DFT results

BEEF-vdW run on rhombohedral Nb₃W₂Mo₂ (R3̄m, No. 166) finished: D(E) averaged from about 0.2 eV below to about 0.2 eV above EF = 0.529 states/eV per atom
mBEEF run on LaZn2GaAl (Imm2), at 8 GPa finished: D(E) averaged from about 0.2 eV below to about 0.2 eV above EF = 0.274 states/eV per atom
SOGGA11 run on hexagonal WNi₇ (P6̄m2, No. 187), [11̄00] axis strained uniaxially by +1.5% finished: D(E) averaged from about 0.2 eV below to about 0.2 eV above EF = 1.259 states/eV per atom, elastic strain energy = 1.849 meV atom⁻¹, uniaxial tensile stress (negative in compression) = 3.132 GPa
GGA-PBEsol run on rhombohedral IrCo₂NiGa₄ (R3̄m, No. 166) finished: D(E) averaged from about 0.2 eV below to about 0.2 eV above EF = 0.491 states/eV per atom, spin polarization ratio near the Fermi energy = -26.73 %, arithmetic mean of the Voigt and Reuss shear moduli = 62.32 GPa, VRH-averaged elastic modulus E = 169.3 GPa, C11 = 308.6 GPa, C12 = 150.9 GPa
GGA-PBEsol run on tetragonal Al₅Pt₄Mn (P4/mmm, No. 123) finished: D(E) averaged from about 0.2 eV below to about 0.2 eV above EF = 0.486 states/eV per atom, spin polarization ratio near the Fermi energy = -10.90 %, arithmetic mean of the Voigt and Reuss shear moduli = 33.45 GPa, VRH-averaged elastic modulus E = 94.70 GPa, C11 = 200.3 GPa, C12 = 192.2 GPa
WC run on rhombohedral LaPdCuLi (R3m, No. 160) finished: D(E) averaged from about 0.2 eV below to about 0.2 eV above EF = 0.506 states/eV per atom, average band velocity magnitude at EF = 4.245 10⁵ m/s
r²SCAN run on Y2CoPt3Si4 (P-4m2) finished: D(E) averaged from about 0.2 eV below to about 0.2 eV above EF = 0.384 states/eV per atom, spin polarization ratio near the Fermi energy = 10.99 %, arithmetic mean of the Voigt and Reuss shear moduli = 64.04 GPa, VRH-averaged elastic modulus E = 169.6 GPa, C11 = 244.5 GPa, C12 = 90.68 GPa
GGA-PBEsol run on monoclinic HfZrTiRuN₄ (P2/m, No. 10), (001) in-plane biaxial strain of +1.5% finished: D(E) averaged from about 0.2 eV below to about 0.2 eV above EF = 0.709 states/eV per atom, elastic strain energy = 5.497 meV atom⁻¹, direction-averaged in-plane stress σip (positive for tension) = 5.784 GPa
r²SCAN run on Sr4AuAg3 (Pmm2), on the lattice of Sr4AuZn3 finished: D(E) averaged from about 0.2 eV below to about 0.2 eV above EF = 0.587 states/eV per atom, arithmetic mean of the Voigt and Reuss shear moduli = 15.68 GPa, VRH-averaged elastic modulus E = 40.90 GPa, VRH Poisson's ratio = 0.304, aggregate compressional wave velocity VP = 3.084 km/s, polycrystalline shear wave velocity = 1.635 km/s
DFT-LDA run on trigonal CdSiSe (P3m1, No. 156), external pressure of 1 GPa finished: D(E) averaged from about 0.2 eV below to about 0.2 eV above EF = 0.336 states/eV per atom, average band velocity magnitude at EF = 7.978 10⁵ m/s
GGA-PBEsol run on monoclinic Au₂InBi₂ (P2₁/m, No. 11), (100) in-plane biaxial strain of +0.8% (remark: doubtful) finished: D(E) averaged from about 0.2 eV below to about 0.2 eV above EF = 0.365 states/eV per atom
optB88-vdW run on 1T-niobium diselenide (P3̄m1, No. 164), [11̄00] axis strained uniaxially by +1.2% finished: D(E) averaged from about 0.2 eV below to about 0.2 eV above EF = 0.640 states/eV per atom, average band velocity magnitude at EF = 4.271 10⁵ m/s
LDA (VWN) run on orthorhombic CoNi (Pmma, No. 51), external pressure of 20 GPa finished: D(E) averaged from about 0.2 eV below to about 0.2 eV above EF = 1.028 states/eV per atom, average band velocity magnitude at EF = 2.634 10⁵ m/s, spin polarization ratio near the Fermi energy = -70.88 %, maximum spin magnetic moment on a single atom = 1.616 μ_B; vs experiment: CoNi (Fm-3m) at ambient pressure: ordered moment 1.8 μB (for Co, neutron diffraction)
DFT-LDA run on tetragonal RuIrNi₃Al₅ (P4mm, No. 99) finished: D(E) averaged from about 0.2 eV below to about 0.2 eV above EF = 0.437 states/eV per atom
rev-vdW-DF2 run on hexagonal HfMoS₂Te₂ (P6̄m2, No. 187) finished: D(E) averaged from about 0.2 eV below to about 0.2 eV above EF = 0.542 states/eV per atom
GGA-PBEsol run on triclinic Nb₂AgO₆ (P1̄, No. 2) (remark: doubtful: a missing or small moment may come from starting with too little spin, or none) finished: D(E) averaged from about 0.2 eV below to about 0.2 eV above EF = 0.286 states/eV per atom
AM05 run on Zn3PdGa3Sn2 (P-62m) (remark: doubtful) finished: D(E) averaged from about 0.2 eV below to about 0.2 eV above EF = 0.363 states/eV per atom
r²SCAN run on TaAu2 (Immm) finished: D(E) averaged from about 0.2 eV below to about 0.2 eV above EF = 0.365 states/eV per atom, average band velocity magnitude at EF = 5.078 10⁵ m/s
MS-PBEl run on tetragonal Al₂RuCu₂ (I4/mmm, No. 139) finished: D(E) averaged from about 0.2 eV below to about 0.2 eV above EF = 0.271 states/eV per atom
HSE run on orthorhombic BaIrO₂ (Cmcm, No. 63), (010) in-plane biaxial strain of +1% finished: D(E) averaged from about 0.2 eV below to about 0.2 eV above EF = 0.363 states/eV per atom, elastic strain energy = 1.844 meV atom⁻¹, direction-averaged in-plane stress σip (positive for tension) = 1.668 GPa
r²SCAN run on trigonal NbWCN (P3m1, No. 156), external pressure of 6 GPa finished: D(E) averaged from about 0.2 eV below to about 0.2 eV above EF = 0.429 states/eV per atom
SCAN run on MgPt4PdSb (P4/mmm), +0.75% biaxial strain in the (001) plane finished: D(E) averaged from about 0.2 eV below to about 0.2 eV above EF = 0.379 states/eV per atom
DFT-LDA run on orthorhombic HfTiW₂Si₄ (Pmmm, No. 47) finished: D(E) averaged from about 0.2 eV below to about 0.2 eV above EF = 0.558 states/eV per atom
GGA-PBEsol run on RuWPtAl (F-43m) finished: D(E) averaged from about 0.2 eV below to about 0.2 eV above EF = 1.143 states/eV per atom, average band velocity magnitude at EF = 2.134 10⁵ m/s
optB88-vdW run on NiAl (R-3m) finished: D(E) averaged from about 0.2 eV below to about 0.2 eV above EF = 0.391 states/eV per atom, average band velocity magnitude at EF = 6.446 10⁵ m/s
WC run on orthorhombic B₅N₄As (Imm2, No. 44) finished: D(E) averaged from about 0.2 eV below to about 0.2 eV above EF = 0.022 states/eV per atom
TPSS run on Ti2NbVSi4 (Pmmm), -1.5% biaxial strain in the (010) plane finished: D(E) averaged from about 0.2 eV below to about 0.2 eV above EF = 0.499 states/eV per atom
TPSS run on rhombohedral Sr₂CuGa (R3m, No. 160) finished: D(E) averaged from about 0.2 eV below to about 0.2 eV above EF = 0.846 states/eV per atom, average band velocity magnitude at EF = 3.037 10⁵ m/s
HSE run on orthorhombic Au₄Mg₃ (Immm, No. 71), at the lattice parameters of Au₄Ag₃ finished: D(E) averaged from about 0.2 eV below to about 0.2 eV above EF = 0.232 states/eV per atom
DFT-LDA run on Zr5Ta (P-62m) finished: D(E) averaged from about 0.2 eV below to about 0.2 eV above EF = 1.420 states/eV per atom
vdW-DF-cx run on tetragonal Hf₄Fe₃Rh (P4/mmm, No. 123) finished: D(E) averaged from about 0.2 eV below to about 0.2 eV above EF = 0.597 states/eV per atom, maximum spin magnetic moment on a single atom = 0.484 μ_B
HSE run on monoclinic HfTaSeTe₃ (Pm, No. 6), (001) in-plane biaxial strain of +1% finished: D(E) averaged from about 0.2 eV below to about 0.2 eV above EF = 0.365 states/eV per atom